Calculated properties

Task: estimate the PBE result for CaNb2O6 (space group No. 12).
Answer: static εr 16.6
Measurements on CaNb2O6 (Pbcn) find a static permittivity of 22.8 (298 K, component 11, at 5-500 kHz).

Task: estimate the r²SCAN result for CaInGa (space group No. 186).
Answer: magnetic moment per atom 0.00 μB per atom

Task: estimate the HSE06+D3 result for HgSbS2Br (space group No. 12).
Answer: formation energy per atom -0.37 eV/atom

Task: estimate the r²SCAN, of the electrons alone, at long wavelengths result for SiO2 (space group No. 122).
Answer: birefringence 0.005 and n 1.481
Measurements on SiO2 (quartz (amethyst), P3121) find a size of the birefringence of 0.009 (single crystal). Measurements on SiO2 (quartz, P3121) find a refractive index of 1.553 (at 589.3 nm, 293 K).

Q: What does r²SCAN give for K2NaScF6 (space group No. 87)?
A: The calculated density is 2.89 g/cm3, the energy relative to the most stable decomposition products is -31 meV per atom and the energy of cohesion is 4.79 eV/atom.

Q: What does crystal optics for second-harmonic generation (PBE's bands, shifted to HSE06's gap) give for RbSn(CO3)F (space group No. 156) (wavelength: 1064)?
A: The Δn at 1064 nm is 0.240 and the shortest phase-matching SHG output wavelength is 310 nm.

Task: estimate the HSE06 result for CuSc(CN2)2 (space group R-3m).
Answer: calculated VBM–CBM gap 2.60 eV

Q: What does PBEsol, from the optical spectrum give for YRu2P2 (space group No. 139) (wavelength: 633, thickness: 10)?
A: The Drude plasma energy ħω_p is 4.36 eV.